{"compound": "C6H8N2O2", "space_group": "P21/c", "system": "1.5 GPa", "method": "r2SCAN+D3(BJ)", "longest center-to-vertex distance in the C coordination polyhedron [Å]": 1.473, "volumetric change [%]": -7.784}
{"compound": "C5H13N3O3", "space_group": "P-1", "method": "r2SCAN+D3(BJ)", "longest center-to-vertex distance in the C coordination polyhedron [Å]": 1.315}
{"compound": "C2N2Te2", "space_group": "P212121", "system": "at 2 GPa", "method": "HSE06+D3", "longest center-to-vertex distance in the C coordination polyhedron [Å]": 1.160, "volumetric change [%]": -13.73}
{"compound": "C2N2O6S2", "space_group": "C2/c", "system": "at 3 GPa", "method": "r2SCAN+D3(BJ)", "longest center-to-vertex distance in the C coordination polyhedron [Å]": 1.295, "volumetric change [%]": -12.08}